First-principles data

We ran DFT-PBE on VFe₃N in Pm3̄m (remark: doubtful) and found that its ΔHf is -0.1 eV atom⁻¹. When InGaN₂ in P3m1 (P3m1 ordering, 12% unlike pairs) is calculated with MACE-MPA-0+D3(BJ) (machine-learned potential), the ΔHf is -0.3 eV atom⁻¹. We ran DFT-PBE on PdPt₃Ge₂Si₂ in Pm and found that its ΔHf is -0.6 eV atom⁻¹. We ran DFT-PBE on Ti2AgCu in P4mm and found that its ΔHf is -0.1 eV atom⁻¹. We ran rev-vdW-DF2 on GePbCSn in P3m1 and found that its ΔHf is 0.7 eV atom⁻¹. We ran PET-MAD-S 1.6+D3(BJ) (machine-learned potential) on Cs₄BiTaCl₁₂ in P3̄m1 and found that its ΔHf is -1.9 eV atom⁻¹. When Ti₃MoN₂ in Imm2 is calculated with DFT-PBE, the ΔHf is -1.1 eV atom⁻¹. We ran optB88-vdW on Sn₄S₃Se₄Te in P3m1 and found that its ΔHf is -0.1 eV atom⁻¹. When CuSn₃O₄ in P4/mmm is calculated with MACE-MPA-0 (machine-learned potential), the ΔHf is -0.9 eV atom⁻¹. We ran DFT (LDA) on stannite Cu2MnSnS4 in I-42m and found that its ΔHf is -0.5 eV atom⁻¹. We ran MACE-MPA-0 (machine-learned potential) on Hf₂Zr₃N₅ in I4/mmm and found that its ΔHf is -1.8 eV atom⁻¹. When Mn₂CoNi in P4/mmm is calculated with DFT-r2SCAN, the ΔHf is -0.3 eV atom⁻¹.